{"formula": "Re8CuAl5", "sg": "#129", "xc": "r2SCAN, with independent particles", "film's extinction coefficient k at 365 nm": 3.27, "film's refractive index n at 365 nm": 4.19}
{"formula": "MgTaVPt3Ge3", "sg": "#8", "xc": "r2SCAN with the gap of HSE06, with independent particles", "film's extinction coefficient k at 365 nm": 2.74, "film's refractive index n at 365 nm": 3.76}
{"formula": "ErZr3Ru4", "sg": "#229", "xc": "r2SCAN, with independent particles", "film's extinction coefficient k at 365 nm": 2.84, "film's refractive index n at 365 nm": 3.64}
{"formula": "Ge3TeSe2", "sg": "#62", "xc": "r2SCAN+rVV10 with the gap of HSE06, with independent particles", "film's extinction coefficient k at 365 nm": 2.35, "film's refractive index n at 365 nm": 3.82}
{"formula": "MgHfIr2", "sg": "Fm-3m", "xc": "r2SCAN, with independent particles", "film's extinction coefficient k at 365 nm": 1.71, "film's refractive index n at 365 nm": 2.60}
{"formula": "ScVIr2Sb2", "sg": "#122", "xc": "r2SCAN with the gap of HSE06, with independent particles", "film's extinction coefficient k at 365 nm": 2.55, "film's refractive index n at 365 nm": 3.86}
{"formula": "PtWO4", "sg": "Cmmm", "xc": "r2SCAN+U, with independent particles", "film's extinction coefficient k at 365 nm": 0.83, "film's refractive index n at 365 nm": 1.62}
{"formula": "lithium niobite (LiNbO2)", "xc": "r2SCAN with the gap of HSE06, with independent particles", "film's extinction coefficient k at 365 nm": 0.77, "film's refractive index n at 365 nm": 3.39}
{"formula": "Ti2TaRe3", "sg": "#65", "xc": "r2SCAN, with independent particles", "film's extinction coefficient k at 365 nm": 2.67, "film's refractive index n at 365 nm": 4.15}
{"formula": "post-perovskite CaIrO3", "xc": "r2SCAN, with independent particles", "film's extinction coefficient k at 365 nm": 0.78, "film's refractive index n at 365 nm": 2.67}
{"formula": "ordered Hf0.5Ti0.5O2", "sg": "#15", "xc": "r2SCAN with the gap of HSE06, with independent particles", "film's extinction coefficient k at 365 nm": 0.00, "film's refractive index n at 365 nm": 2.39}
{"formula": "type-I clathrate Ba4Cu3Si20", "xc": "r2SCAN, with independent particles", "film's extinction coefficient k at 365 nm": 3.02, "film's refractive index n at 365 nm": 3.75}
{"formula": "HgCdAs2P2", "sg": "#20", "xc": "r2SCAN+rVV10 with the gap of HSE06, with independent particles", "film's extinction coefficient k at 365 nm": 2.41, "film's refractive index n at 365 nm": 3.72}
{"formula": "W2Os2N", "sg": "#166", "xc": "r2SCAN, with independent particles", "film's extinction coefficient k at 365 nm": 3.71, "film's refractive index n at 365 nm": 4.62}
{"formula": "Y3InBi4", "sg": "#221", "xc": "r2SCAN, with independent particles", "film's extinction coefficient k at 365 nm": 2.30, "film's refractive index n at 365 nm": 2.45}
{"formula": "Bi2Se2S", "sg": "#164", "xc": "r2SCAN with the gap of HSE06, with independent particles", "film's extinction coefficient k at 365 nm": 3.51, "film's refractive index n at 365 nm": 4.56}